{"formula": "GaCo₃Zr₃Si₂", "sg": "P6̄2m", "case": "(112̄0) surface plane", "xc": "r²SCAN", "surface energy per unit area [J/m2]": 2.4}
{"formula": "HgK₄P₂", "sg": "R3̄m", "case": "(0001) surface plane", "xc": "r²SCAN+rVV10", "surface energy per unit area [J/m2]": 0.2}